Computed values

bcc-Mo Σ11[11̄0](113) STGB with C impurities, interstitial, 3.04 solute atoms/nm² by DFT (r2SCAN) → minimum C-Mo internuclear distance 2.18 Å, Bader charge on the carbon solute -1.57 e, solute-induced expansion normal to the boundary (relative to the clean boundary) 0.05 Å